Computed values

Q: What does TM give for magnesium incorporated on the silver sublattice (MgAg) in AgCuGa4 in P4/mmm (1 in every 4 substituted) (remark: doubtful: it includes the strain energy of another functional's geometry)?
A: The substitution energy is 0.28 eV.

Q: What does DFT (r2SCAN) give for platinum incorporated on the indium sublattice (PtIn) in InTe-II (1 in every 16 substituted) (remark: doubtful)?
A: The substitution energy is 0.55 eV.

Q: What does SevenNet-l3i5 (machine-learned potential) give for cobalt incorporated on the iridium sublattice (CoIr) (site 1 of 3) in Ca2Ir4InGe3 in C222 (1 in every 12 substituted)?
A: The substitution energy is 0.59 eV.

Q: What does DFT (r2SCAN) give for chromium incorporated on the vanadium sublattice (Cr_V) in L12 VRh3 (1 in every 8 substituted) (remark: doubtful)?
A: The substitution energy is 1.20 eV.

Q: What does hybrid DFT (HSE06) give for rhodium incorporated on the cobalt sublattice (RhCo) in CaCoSi in P4/nmm (1 in every 8 substituted)?
A: The substitution energy is -1.65 eV.

Q: What does WC give for germanium incorporated on the aluminum sublattice (GeAl) in Ag2ZnAlTe4 in I-4 (1 in every 4 substituted) (remark: doubtful: it includes the strain energy of another functional's geometry)?
A: The substitution energy is 0.69 eV.

Q: What does r2SCAN+D3(BJ) give for bromine incorporated on the tellurium sublattice (BrTe) in Zr3Te2 in I4/mmm (1 in every 10 substituted)?
A: The substitution energy is -0.09 eV.

Q: What does SevenNet-l3i5 (machine-learned potential) give for manganese incorporated on the scandium sublattice (MnSc) in ScNiZn4 in Pmma (1 in every 4 substituted)?
A: The substitution energy is 1.86 eV.